Task: estimate the DFT-r2SCAN result for KCr2F7 (space group Cmmm) (on the lattice of KTi2F7).
Answer: mean NN distance 2.027 Å and average nearest-neighbor distance at the 7-coordinate Cr site 2.027 Å

Q: What does DFT-PBEsol give for CeCoSb2 (space group P4/nmm, No. 129) ((110) biaxial strain, ε_∥ = +1.6%, ε_⊥ = 0)?
A: The mean NN distance is 2.817 Å, the d_min(Co–first shell) is 2.557 Å and the longest Co bond length in the first coordination shell is 2.557 Å.

Q: What does DFT-r2SCAN give for ScP (space group P-6m2, No. 187) (+3% axial strain along [11-20] at fixed cross-section)?
A: The mean NN distance is 2.715 Å, the d_min(P–first shell) is 2.715 Å and the longest P bond length in the first coordination shell is 2.737 Å.

Task: estimate the DFT-r2SCAN result for Ba2Sb2O7 (space group C2/m, No. 12) (keeping the Ba2As2O7 lattice).
Answer: mean NN distance 1.984 Å and average nearest-neighbor distance at the 4-coordinate Sb site 1.872 Å

Q: What does DFT-HSE06 give for ordered Ba0.5Sr0.5Cl2 (space group P4/mmm, No. 123) ((110) biaxial strain, ε_∥ = +2.4%, ε_⊥ = 0)?
A: The mean NN distance is 3.132 Å, the d_min(Ba–first shell) is 3.202 Å and the longest Ba bond length in the first coordination shell is 3.202 Å.

Q: What does DFT-HSE06 give for ilmenite-type ZnGeO3 (space group R-3, No. 148) ([1-100]–[0001] shear strain: +4.5%)?
A: The mean NN distance is 1.890 Å, the d_min(Zn–first shell) is 1.985 Å and the longest Zn bond length in the first coordination shell is 2.020 Å.

Q: What does DFT-HSE06 give for RbNa2MnO4 (space group I-4) (on the lattice of RbNa2ReO4)?
A: The mean NN distance is 2.015 Å and the average nearest-neighbor distance at the 4-coordinate Mn site is 1.686 Å.

Task: estimate the DFT-r2SCAN result for MoAu3Ni (space group C2/c, No. 15) (keeping the MoPt3Ni lattice).
Answer: mean NN distance 2.644 Å and average nearest-neighbor distance at the 12-coordinate Au site 2.738 Å

Q: What does DFT-r2SCAN give for ordered Sn0.125Si0.875 (space group P-4m2, No. 115) (keeping the GeSi7 lattice)?
A: The mean NN distance is 2.345 Å and the average nearest-neighbor distance at the 4-coordinate Sn site is 2.494 Å.

Task: estimate the DFT-r2SCAN result for TaRuFeIn (space group F-43m, No. 216) (keeping the TaRuFeAl lattice).
Answer: mean NN distance 2.608 Å and average nearest-neighbor distance at the 8-coordinate In site 2.608 Å

Q: What does DFT-HSE06 give for alpha-TeO2 (-2% [001] uniaxial strain) (remark: doubtful: two programs disagree under PBEsol)?
A: The mean NN distance is 1.871 Å and the d_min(O–first shell) is 1.871 Å.

Task: estimate the DFT-r2SCAN result for a sheet of SbTeCl.
Answer: mean NN distance 2.909 Å, z_max − z_min of the atomic positions 3.306 Å, lattice constant a 4.175 Å and average nearest-neighbor distance at the 6-coordinate Sb site 2.923 Å

Task: estimate the DFT-r2SCAN result for Ag5Al (space group Cmmm) (on the lattice of Pt5Al).
Answer: mean NN distance 2.735 Å and average nearest-neighbor distance at the 12-coordinate Ag site 2.767 Å

Q: What does DFT-r2SCAN give for Nb3CN2 (space group Immm, No. 71) ([010]–[001] shear strain: +3%)?
A: The mean NN distance is 2.172 Å, the d_min(N–first shell) is 2.209 Å and the longest N bond length in the first coordination shell is 2.286 Å.

Task: estimate the DFT-HSE06 result for AlB4N5 (space group I-4, No. 82) (+3% axial strain along [001] at fixed cross-section).
Answer: mean NN distance 1.603 Å, d_min(N–first shell) 1.571 Å and longest N bond length in the first coordination shell 1.632 Å

Q: What does DFT-r2SCAN give for BeCuGaS3 (space group Cc, No. 9) (keeping the BeCuGaSe3 lattice)?
A: The mean NN distance is 2.269 Å and the average nearest-neighbor distance at the 4-coordinate S site is 2.361 Å.

Task: estimate the DFT-r2SCAN result for Sc3InO6 (space group R3) (on the lattice of Sc3VO6).
Answer: mean NN distance 2.032 Å and average nearest-neighbor distance at the 6-coordinate In site 2.159 Å

Q: What does r2SCAN+D3(BJ) give for SnPtSSe3 (space group P3m1) (+1.5% shear strain between [0001] and [11-20])?
A: The mean NN distance is 2.570 Å, the d_min(Pt–first shell) is 2.441 Å and the longest Pt bond length in the first coordination shell is 2.502 Å.

Q: What does HSE06+D3 give for LuI3 (space group P63/m, No. 176) ([0001]–[11-20] shear strain: +3.6%)?
A: The mean NN distance is 2.999 Å, the d_min(I–first shell) is 2.997 Å and the longest I bond length in the first coordination shell is 3.013 Å.

Task: estimate the DFT-r2SCAN result for Sn3Cd4SeTe6 (space group C2/m, No. 12) (keeping the Sn3Ge4SeTe6 lattice).
Answer: mean NN distance 3.004 Å and average nearest-neighbor distance at the 6-coordinate Cd site 3.053 Å

Q: What does DFT-r2SCAN give for Ca2NbN3 (space group C2/c, No. 15) (keeping the Sr2NbN3 lattice)?
A: The mean NN distance is 2.105 Å and the average first-shell bond length around the Ca site is 2.628 Å.

Q: What does DFT-PBEsol give for FeB (space group Pnma, No. 62) (up-up-down-down antiferromagnetic order)?
A: The mean NN distance is 1.955 Å.

Task: estimate the DFT-r2SCAN result for TlKIn2O2 (space group Cm, No. 8) (keeping the CsKIn2O2 lattice).
Answer: mean NN distance 2.428 Å and average nearest-neighbor distance at the 3-coordinate Tl site 3.245 Å

Q: What does DFT-r2SCAN give for BaHfSe3 (space group P63/mmc, No. 194) (keeping the BaTiSe3 lattice)?
A: The mean NN distance is 2.810 Å and the average nearest-neighbor distance at the 6-coordinate Hf site is 2.627 Å.

Q: What does DFT-r2SCAN give for In2Al4N3As3 (space group P3m1) (on the lattice of Ga2Al4N3As3)?
A: The mean NN distance is 2.080 Å and the average first-shell bond length around the In site is 2.137 Å.

Q: What does DFT-PBEsol give for InF3 (space group R-3c) (on the lattice of IrF3)?
A: The mean NN distance is 2.044 Å and the average nearest-neighbor distance at the 6-coordinate In site is 2.044 Å.

Task: estimate the rVV10 result for C2H6Zn (space group P21/c, No. 14) (keeping the C2H6Hg lattice).
Answer: mean NN distance 1.194 Å and average nearest-neighbor distance at the 2-coordinate Zn site 1.954 Å

Q: What does DFT-PBEsol give for Co2Cu5Al (space group R-3m) (+1.5% uniaxial strain along [0001], other dimensions held)?
A: The mean NN distance is 2.531 Å, the d_min(Cu–first shell) is 2.523 Å and the longest Cu bond length in the first coordination shell is 2.607 Å.

Q: What does DFT-HSE06 give for Mg2Pb3S3Se2 (space group Imm2, No. 44) ((001) biaxial strain, ε_∥ = +2%, ε_⊥ = 0)?
A: The mean NN distance is 2.773 Å, the d_min(Pb–first shell) is 2.826 Å and the longest Pb bond length in the first coordination shell is 3.216 Å.

Task: estimate the r2SCAN+D3(BJ) result for C18H10Cl2O2S2 (space group P-1, No. 2) (-3.6% axial strain along [100] at fixed cross-section).
Answer: mean NN distance 1.266 Å, d_min(H–first shell) 1.080 Å and longest H bond length in the first coordination shell 1.091 Å

Q: What does DFT-PBEsol give for MgCo2Pb (space group P4/mmm, No. 123) (keeping the MgCo2Sn lattice)?
A: The mean NN distance is 2.615 Å and the average nearest-neighbor distance at the 14-coordinate Pb site is 2.788 Å.

Task: estimate the HSE06+D3 result for C14H4S12 (space group P21, No. 4) (-2.4% axial strain along [100] at fixed cross-section).
Answer: mean NN distance 1.432 Å, d_min(S–first shell) 1.730 Å and longest S bond length in the first coordination shell 1.752 Å